Calculated properties

Task: estimate the PBEsol result for TiVMn₂B₂ (titanium vanadium manganese boride) (Fmm2).
Answer: density of electronic states g(E) within roughly 0.2 eV on either side of the Fermi level 0.841 states/eV per atom, spin polarization near the Fermi level 9.45 % and maximum atom-resolved spin moment 0.330 Bohr magnetons

Q: What does LDA give for WC-type MoN?
A: The density of electronic states g(E) within roughly 0.2 eV on either side of the Fermi level is 0.523 states/eV per atom and the ⟨vF⟩ is 6.467 10⁵ m/s.